At the PBE+D3(BJ) level, WMo3S6Se2 (#187) (+2.25% [11-20] uniaxial strain) shows a lattice constant c of 24.39 Å, a density of 6.280 g/cm³, a mean distance to the nearest neighbour of 2.428 Å, a shortest distance from S to its first shell of neighbours of 2.400 Å, a longest distance from S to its first shell of neighbours of 2.420 Å and a mean transverse strain of -0.413 %. According to DFT (PBE), BiGaO2Te (#107) (in the unit cell of BiInO2Te) has a density of states within about 0.2 eV of the Fermi level of 0.153 states/eV per atom.